Computed values

With r²SCAN, we obtain for a Zn dopant on a Pd site (11-fold site) in NbPd5Al (No. 123) (1 in 20) a unit cell dimension a of 3.977 Å, a unit-cell edge length c of 6.905 Å, a ⟨dNN⟩ (dopant site, 11-fold coordination) of 2.746 Å and an atomic volume change ΔΩ/Ω0 of 0.232 %.
With LDA, we obtain for YCu4Ga6 (P-6m2) a formation energy from the elements of -0.26 eV/atom.
With r²SCAN, we obtain for a neutral vacancy on the Ge sublattice in ordered Ge0.5Si0.5O2 (No. 113) (24-atom cell, from the pure elements) an energy of formation of 11.59 eV.
Calculations on the (100) face of ordered ZnS0.8Te0.2 (No. 82) (8.7 Å film) with GGA-PBEsol yield a surface formation energy of 0.91 J m-2.
With HSE, we obtain for the (100) surface of Hf2PdSi2 (Immm) (5.7 Å film) a vacuum work function of 3.98 eV.
With HSE, we obtain for AuBiOS (Cmme) a formation energy from the elements of -0.57 eV/atom.
Calculations on the (110) face of CaHe2ZrF6 (No. 225) (12.1 Å film) with r²SCAN yield an EA of 2.78 eV.
Calculations on a Ca dopant on a Sc site in Sc2C (No. 164) (1 in 18) with r²SCAN yield a ΔE_sub of 1.30 eV.
With WC, we obtain for the (001) face of GaO (No. 92) (9.0 Å film) a vacuum work function of 5.24 eV.
With AM05, we obtain for Pd2MgAl (P4/mmm) (remark: doubtful: it includes the strain energy of another functional's geometry) a ΔE_mix vs. Pm-3m PdAl and Pm-3m PdMg of -21.18 meV/atom.
With r²SCAN, we obtain for Sc4Pb3Ge5 (Cm) a volume per atom of 21.3 A^3/atom.
Calculations on a B dopant on a N site (next to 1 Mo and 5 Sc) in Sc3MoN4 (No. 13) (1 in 16) with HSE03 yield a DOS within ~0.4 eV of EF of 0.167 states/eV per atom.